monoclinic niobium diarsenide (C2/m, #12); HSE06 hybrid DFT (remark: doubtful: the cell isn't fully relaxed); theoretical HOMO-LUMO gap: 0.085 eV
TaTe2Br2 (C2/m), As substituting for Te (4-fold site), 1 in 16; DFT-LDA; theoretical HOMO-LUMO gap: 0.000 eV
orthorhombic indium orthovanadate, Ga-on-vanadium substitution (Ga$_{\mathrm{V}}$), 1 in every 6 substituted; GGA-PBEsol; theoretical HOMO-LUMO gap: 0.286 eV
FeCuO3 (R-3), neutral Fe interstitial, 40-atom cell; r2SCAN-L (remark: not the ground state); theoretical HOMO-LUMO gap: 0.000 eV
Cd7ZnSe5Te3 (P3m1), neutral Cd vacancy (site 5 of 7), 48-atom cell; CAM-B3LYP; theoretical HOMO-LUMO gap: 0.000 eV; highest spin magnetic moment among all atomic sites: 0.125 μ_B
InGa4Al2As7 (R3m), neutral As vacancy (site 2 of 7), 42-atom cell; HSEsol; theoretical HOMO-LUMO gap: 0.000 eV; net spin magnetisation per cell: 1 μ_B; highest spin magnetic moment among all atomic sites: 0.077 μ_B
hexagonal Y$_2$CSe (P6$_3$/mmc, #194), neutral C vacancy (VC), supercell of 32 atoms; HSE06 hybrid DFT; theoretical HOMO-LUMO gap: 0.000 eV
trigonal Mo$_2$SSe$_2$Te (P3m1, #156), Bi-on-Te substitution (BiTe), 1 in every 4 substituted; HSE06 hybrid DFT; theoretical HOMO-LUMO gap: 0.000 eV
monoclinic magnesium cobalt fluoride MgCoF$_5$ (C2/c, #15), neutral F vacancy (VF) (site 3 of 3), supercell of 28 atoms; r2SCAN0 (remark: not the ground state); theoretical HOMO-LUMO gap: 1.486 eV; net spin magnetisation per cell: 15 μ_B; highest spin magnetic moment among all atomic sites: 3.362 μ_B
MgHg3Se4 (I-42m), In substituting for Hg (site 1 of 2), 1 in 12; AM05; theoretical HOMO-LUMO gap: 0.000 eV
Ga4Al4PAs7 (R3); SG4; theoretical HOMO-LUMO gap: 0.000 eV
triclinic ordered Sn$_{0.4375}$Si$_{0.0625}$Ge$_{0.5}$ (P1, #1), As-on-Ge substitution (AsGe) (site 2 of 8), 1 in every 16 substituted; r2SCAN meta-GGA; theoretical HOMO-LUMO gap: 0.000 eV
tetragonal Ba$_3$InS$_4$Cl (I4/mcm, #140), neutral In vacancy (VIn), supercell of 36 atoms; r2SCAN+D4; theoretical HOMO-LUMO gap: 0.874 eV
monoclinic K$_2$H$_2$MnOF$_5$ (P2$_1$/m, #11); revPBE0 (remark: not the ground state); theoretical HOMO-LUMO gap: 4.066 eV; highest spin magnetic moment among all atomic sites: 3.462 μ_B
monoclinic Cd$_6$SSe$_3$Te$_2$ (Pm, #6); WC; theoretical HOMO-LUMO gap: 0.000 eV
rhombohedral Si$_{31}$Cl (R3m, #160); HSE06 hybrid DFT; theoretical HOMO-LUMO gap: 0.000 eV; highest spin magnetic moment among all atomic sites: 0.087 μ_B